1. monoclinic hafnium dioxide, La(Hf)-Lu(Hf), charge -1, spin 1/2, about C1 symmetry, nucleus: Hf with 7 O at 2.03 to 2.30 Å, 3.97 Å from the atom with the most spin: PBEsol on HSE06 geometries (remark: this charge is never the stable one; the isotropic part lacks core polarization) ¹⁷⁷Hf isotropic hyperfine parameter a_iso 3.27 MHz, dipolar ¹⁷⁷Hf hyperfine coupling constant T (A∥ = a_iso + 2T) 3.37 MHz